DFT results

At the r2SCAN+rVV10 level, perovskite SrHfO3 ((001) film at 0% biaxial strain, space group Pnma, pseudocubic axes a ≤ b) (remark: not checked against measurements) shows a cell length a of 4.075 angstrom, a unit cell parameter b of 4.075 angstrom, a length of lattice vector c of 4.077 angstrom, a V_cell/Z of 67.71 Å^3, a mean octahedron–anion–octahedron bond angle of 157.5 degrees and a max(abs(α − 90°), abs(β − 90°), abs(γ − 90°)) of 0.3 degrees.

At the LAK on r2SCAN geometries level, an O atom (bonded to 2 In and 1 Ga; 2.72 Å from the defect) at an O vacancy holding two H (charge +2; as one H on metal and a hydroxyl; the missing O was bonded to 4 In; nearest metals In at 2.3 Å, In at 2.3 Å, In at 2.3 Å, In at 2.6 Å and Ga at 3.6 Å) in low-density non-crystalline InGaZnO4 (mass density 5.53 g/cm³) (remark: such values missed their lab check; a learned potential made the glass) shows a ¹⁷O quadrupolar coupling constant C_Q of 4.79 MHz.

According to rev-vdW-DF2, *SiClI → *SiCl + *I on NbSi2(10-12) (Si-terminated) (remark: not checked against measurements) has a reaction energy at infinite separation of the adsorbed species of -1.00 eV.

According to BEEF-vdW on rescaled rev-vdW-DF2 geometries, a substitutional antimony impurity on a host site 4.6 Å below the stepped (211) face of iridium (remark: the same calculation in rev-vdW-DF2 missed its lab check on pure metals) has an E_subst for Sb replacing Ir, with μ(Sb) = E(SbH3, gas) − (3/2)E(H2, gas) and μ(Ir) = E(solid Ir) per atom of -0.07 eV.

According to B2GP-PLYP-D3(BJ)//ωB97X-D3(BJ), gaseous IrHCl3⁻ (singlet, anion of: trichlorohydridoiridium) has an E(triplet) − E(singlet) of 0.29 eV.

At the rev-vdW-DF2//r2SCAN+rVV10 level, the reaction C4H10N* + H2O → BuNH2 + OH* at a full inhibitor layer of butylamine (bound by BuNH2 + OH* → C4H10N* + H2O; 4.2 per nm²) on non-crystalline HfO2 with 6.7 surface OH groups per square nanometer (1.19 nm² cell) (remark: r2SCAN+rVV10 missed its lab check on layers' densities and losses; a higher saddle may lie on the way; a lower path may exist; an unconfirmed saddle; one patch of a glass that a learned potential made) shows an Ea from the adsorbed state of 0.92 eV and an apparent barrier (transition state vs. separated reactants) of 0.17 eV.

At the DFT (r2SCAN) level, the Ge_Al defect in sapphire (Al2O3) (charge -3, Ge relaxed off the site) shows an off-center displacement of Ge of 0.70 angstrom.

According to r2SCAN+rVV10, C6H6 adsorbed on TiN(100) (clean surface) (1.16 nm² cell) has an adsorption-induced change in cell dipole moment, positive with the positive end outward of 0.14 e Å, a ΔΦ of -0.23 eV, a zero-point energy correction to the adsorption energy of 0.00 eV and an entropy of adsorption in the harmonic approximation at 250 °C and 1 bar of -136 J/(mol K).

At the hybrid DFT (HSE06) level, a-Hf0.5Zr0.5O2/a-SiO2 interface with a nearby oxygen vacancy (3.1 Å into the amorphous SiO2 from interface 1, at a site bonded to 2 Si) (remark: one site in one model; a metastable level; a nearby site is lower; a lower state of another sort isn't counted; this method missed its lab check) shows an E(+1/0) − EV, with EV of amorphous Hf0.5Zr0.5O2 of 2.27 eV, an Ec − E(+1/0), amorphous Hf0.5Zr0.5O2 of 3.04 eV, an E(+1/0) − EV, with EV of amorphous SiO2 of 3.03 eV and an Ec − E(+1/0), amorphous SiO2 of 4.44 eV.

According to rev-vdW-DF2//r2SCAN+rVV10, dicobalt hexacarbonyl tert-butylacetylene adsorbed on α-cristobalite SiO2(101) with 4.9 single silanols per nm² (coverage 0.61 per nm², intact) (remark: the same calculation in r2SCAN+rVV10 missed its lab check) has an energy of adsorption, negative when adsorption is favorable of -0.73 eV.

At the transition-state theory on ωB97M-V//r2SCAN+rVV10 level, the reaction Mo(CO)6 → Mo(CO)5* + CO on amorphous Si3N4 with surface densities of 4.3 NH2 and 4.3 NH per nm² (1.16 nm² cell, gas at 10 Pa) (remark: not checked against measurements; its edge-sharing tetrahedra may be unusually reactive; one patch of a glass that a learned potential made; the slab has a lower form) shows an EA (Arrhenius) for volatile product desorption at 250 °C of 0.23 eV and a log10(k_des/s⁻¹) of the gaseous product at 250 °C of 12.2.

According to DD-PBE0 on HSE06 geometries, B on Ge's site in α-quartz GeO2 (P3121) (charge +1, spin 1, about C1 symmetry, nucleus: Ge with 4 O at 1.73 to 1.81 Å, 3.35 Å from the atom with the most spin) (remark: a lower, rearranged state exists) has a CQ(⁷³Ge) of -37.5 MHz and a net unpaired spin inside the atomic Voronoi polyhedron of -0.005 electrons.

According to DFT (PBEsol), Au grown pseudomorphically on Rh(111) (remark: the same calculation in r2SCAN+rVV10 missed its lab check on wetting) has an energy per atom to add ML 1, referenced to strain-free bulk metal (negative if wetting) of -0.31 eV, a layer 2 addition energy per atom, relative to the equilibrium bulk metal of 0.09 eV, a layer 3 addition energy per atom, relative to the equilibrium bulk metal of 0.16 eV, a first-monolayer wetting energy per unit area relative to the bulk metal (negative = wetting) of -0.80 J m⁻², a −E_ads per atom for the first monolayer, relative to free atoms (positive = bound) of 4.04 eV and an energy cost per atom of placing the first monolayer in the second layer, with the substrate's top layer above it of 0.90 eV.

At the rev-vdW-DF2 level, Ru(dmpd)2 adsorbed on Ru(0001) precovered with 7.5 NH per nm² (1.59 nm² cell, dmpd: 2,4-dimethylpentadienyl) shows a largest Ru-C bond length inside the adsorbate of 2.26 angstrom and a max. C-C bond length (adsorbate) of 1.51 angstrom.

At the r2SCAN ΔSCF level, an In atom (neighbours O at 2.08, 2.11, 2.21, 2.23 and 2.43 Å; H at 1.87 Å; nearest metal In at 3.11 Å; 1.87 Å from the defect) at interstitial H (charge -1; as H on metal; nearest metals In at 1.9 Å, In at 2.2 Å, In at 2.6 Å, In at 3.2 Å and In at 3.3 Å) in amorphous oxide with a metal composition of In:Ga:Zn = 10:1:1 (remark: not checked against measurements; a learned potential made the glass; usually not the lowest form at this charge; without the cell's charged background, about 0.2 eV higher per unit of positive charge) shows an In 3d XPS binding energy shift vs. the mean over In atoms in the defect-free film of -0.18 eV.

At the PBE0-D3(BJ) level, the gas-phase reaction Ga(iPr)3 → Ga(iPr)2 + iPr (remark: not checked against measurements) shows a DH_298 (bond dissociation enthalpy) of 255.2 kJ/mol and an entropy change of the reaction at 298 K and 1 bar of 204 J/(mol K).